Simulation summary

Within DFT-PBEsol, the (11-20) surface of KRhSe2 [R3m] (7.7 Å film) is found to have an electron affinity (EA) of 3.36 eV.
A neutral missing fluorine atom (4-fold site) in Rb2KMnF6 [I4/m] (supercell of 30 atoms) was studied in DFT-HSE06 (remark: doubtful), where its calculated largest spacing between adjacent energy levels near the Fermi level equals 2.193 eV.